Simulation summary

According to r2SCAN with HSE06 band edges, a C_O center in Al₁₇O₂₁N₃ (No. 1) (Wyckoff site 1a, x = 0.15, y = 0.9, z = 0.17) (remark: further charges may be stable) has an unpaired electron count at charge +2 of 0.00.

According to DFT (r2SCAN), PtRh₂RuLa₆ (No. 146) has a Vzz at the Pt nucleus of -14.6 ×10²¹ V/m² and a Pt quadrupolar asymmetry parameter ηQ of 0.00.